{"compound": "the gas-phase dissociation Si(OH)(OEt)3 → Si(OH)(OEt)2 + OEt", "method": "PBE0-D3(BJ)//ωB97X-D3(BJ)", "remark": "not checked against measurements; a structure keeps a stray imaginary mode", "bond dissociation energy D_0 [eV]": 5.00}